Simulation summary

Within HSE06 hybrid DFT, NiSeO3 (space group Pnma) (-1.5% biaxial strain in the (001) plane) (remark: not the ground state) is found to have a hole mass (harmonic mean over directions) of 2.580 m_e, a largest spin moment on one atom of 1.765 μB, an energy relative to the unstrained cell of 2.817 meV/atom and a mean in-plane stress, positive in tension of -2.790 GPa. Measurements on unstrained NiSeO3 (perovskite, Pnma) find an ordered moment of 2.11 μB (for Ni, 2.3 K, neutron powder diffraction).

Within DFT (PBEsol), TeSe$_{3}$O (space group P1) is found to have a volume of 24 Å³/atom.

Sr$_{2}$Cr$_{3}$As$_{2}$O$_{2}$ (space group I4/mmm) (treated as non-magnetic) was studied in vdW-DF-cx (remark: doubtful: it includes the strain energy of another functional's geometry), where its energy relative to the ferromagnetic start equals 255.1 meV per Cr atom.

Ga$_{6}$Al$_{2}$Se$_{5}$S$_{3}$ (space group P3m1) ((0001) in-plane biaxial strain of +1.5%) was studied in rev-vdW-DF2, where its mean electron mass equals 0.14 m_e.

CSe$_{2}$ (space group P4$_{2}$/mnm) (under 6 GPa) was studied in HSE06 hybrid DFT, where its computed band gap equals 1.5 eV.

Within DFT-LDA, Eu$_{2}$H$_{3}$Cl (space group P$\bar{3}$m1) ((0001) in-plane biaxial strain of +1.6%) is found to have a largest spin moment on one atom of 6.804 μB.

Within HSE06+BSE, Ta$_{2}$O$_{5}$ (space group Pmma) is found to have a refractive index at 589 nm with excitons of 2.410. Measurements on Ta2O5 (phase not stated) find a refractive index of 2.24 (single crystal, at 514.5 nm).

Within HSE06 hybrid DFT, ZnHfO3 (space group Amm2) is found to have an energy of formation of -2.5 eV/atom.

V$_{2}$GaC MAX phase was studied in PET-OMAD-S (machine-learned potential), where its volume equals 12 Å³/atom.

austenite (Fe) was studied in DFT (PBEsol), where its net moment equals 0.4 μB/atom. Experiment gives Fe (fcc, Fm-3m) a saturation moment per atom of 2.5 μB (film, metastable fcc, epitaxial, high-spin, lattice constant 3.65 A).

Within DFT-LDA, Cs$_{3}$RbSe$_{2}$ (space group P$\bar{4}$m2) is found to have a shear modulus (Hill average) of 3.96 GPa, a Young's modulus (Hill average) of 11.06 GPa, an elastic constant C11 of 23.69 GPa, an elastic constant C12 of 16.79 GPa and an elastic constant C13 of 12.60 GPa.

LiCo$_{2}$SbSe$_{4}$ (space group I$\bar{4}$2m) ((001) in-plane biaxial strain of -0.5%) was studied in PBEsol+DMFT, where its largest lasting moment of a d shell in the paramagnet equals 1.226 μB, its largest instantaneous moment of a d shell equals 1.771 μB and its mass enhancement of the quasiparticles equals 2.876.

LiLaRu$_{2}$O$_{6}$ (space group P4/mmm) was studied in DFT (PBEsol), where its volume equals 12 Å³/atom.

Within SevenNet-0+D3(BJ) (machine-learned potential), C$_{10}$H$_{10}$Br$_{6}$IN$_{2}$P (space group C2/m) (remark: doubtful: it relaxed to a cell whose proportions differ from the given one's by over 8%) is found to have a lowest optical phonon at the zone centre (negative if imaginary) of -105.2 cm⁻¹.

Within DFT (PBEsol), Rb$_{2}$CaMgSb$_{2}$ (space group P$\bar{4}$m2) (uniaxial [001] strain of -0.5%) (remark: doubtful) is found to have a hole mass (harmonic mean over directions) of 0.818 m_e.

Cs$_{2}$Sr$_{2}$PAs (space group P4mm) ((001) in-plane biaxial strain of -1.5%) was studied in HSE06 hybrid DFT, where its computed band gap equals 1.8 eV.